crystal & symmetry & functional & volume [Å³/atom] \\
\hline
IrCo₂GeSi₂ & P4mm, #99 & PET-OMat-S (machine-learned potential) & 12.5 \\
TiNiRu₅ & P4/mmm, #123 & HSE12 & 13.9 \\